Simulation summary

formula	symmetry	functional	result	observed
rhombohedral Sc₃RhO₆	R3̄	HSE06	theoretical energy gap 3.85 eV	-
hübnerite (MnWO₄)	-	r²SCAN	volumetric mass density 7.35 g/cm3; energy relative to competing phases -89 meV per atom; energy of cohesion 6.06 eV atom⁻¹	density 7.234 g/cm³ (huebnerite, calculated from lattice constants, X-ray cell)